{"formula": "ferroelectric LiNbO3", "sg": "R3c", "xc": "LAK", "total energy with respect to the P4mm structure [meV atom⁻¹]": -88.07}